a shorted capacitor of polar (Pca21) ZrO2 (001) between W(110) electrodes, 8 cation planes thick, bcc W strained to fit the film, abrupt single-domain model, polarization counted from cubic fluorite, with 1/2 O removed for each outermost cation at its top interface / TASK on r2SCAN+rVV10 geometries (remark: not checked against measurements) / difference in average electron barrier height of the two interfaces (polarization up minus down) -0.23 eV
a shorted capacitor of wurtzite Al0.67Sc0.33N (0001) between Pt(111) electrodes, 8 cation planes thick, ordered alloy with zigzag chains of the rarer cation, fcc Pt strained to fit the film, abrupt single-domain model, with 1 N removed and 1 O added for each outermost cation at its top interface / LDA on r2SCAN+rVV10 geometries (remark: not checked against measurements; a band edge is near the Fermi level in r2SCAN+rVV10, so carriers may spill into the film) / difference in average electron barrier height of the two interfaces (polarization up minus down) -1.15 eV
a shorted capacitor of polar (Pca21) Hf0.5Zr0.5O2 (001) between Si-ended CoSi2(001) electrodes, 8 cation planes thick, ordered alloy, fluorite-type CoSi2 strained to fit the film, abrupt single-domain model, polarization counted from cubic fluorite, with 1/2 H added for each outermost cation at its top interface / LDA on r2SCAN+rVV10 geometries (remark: not checked against measurements; the electrode is strained by up to 5.1%) / difference in average electron barrier height of the two interfaces (polarization up minus down) -0.17 eV / E_up − E_down per unit area 0.50 J/m²
Pca2_1 Hf₀.₅Zr₀.₅O₂(111) ferroelectric capacitor with Pt(111) electrodes under short-circuit boundary conditions, 6 cation planes thick, ordered alloy, fcc Pt strained to fit the film, abrupt single-domain model, polarization counted from cubic fluorite, with 1/2 O removed for each outermost cation at its top interface / TASK on r2SCAN+rVV10 geometries (remark: not checked against measurements; an electrode reconstructed) / difference in average electron barrier height of the two interfaces (polarization up minus down) 0.07 eV
short-circuited TiN(111)/Hf₀.₅Zr₀.₅O₂(001)/TiN(111) capacitor with a polar Pca2_1 film and Ti-terminated electrodes, 8 cation planes thick, ordered alloy, rock-salt TiN strained to fit the film, single domain, polarization counted from cubic fluorite, with Al in place of all the outermost cations and 1/2 O removed for each outermost cation at its top interface / LDA on r2SCAN+rVV10 geometries (remark: not checked against measurements; an interface reacted) / difference in average electron barrier height of the two interfaces (polarization up minus down) -0.22 eV / E_up − E_down per unit area -0.43 J/m²
RuAl(110)/FE-Hf₀.₅Zr₀.₅O₂(001) (Pca2_1)/RuAl(110) junction at zero bias (short circuit), 8 cation planes thick, ordered alloy, CsCl-type RuAl strained to fit the film, abrupt single-domain model, polarization counted from cubic fluorite, with 1/2 O added for each outermost cation at its top interface / TASK on r2SCAN+rVV10 geometries (remark: not checked against measurements) / difference in average electron barrier height of the two interfaces (polarization up minus down) -0.09 eV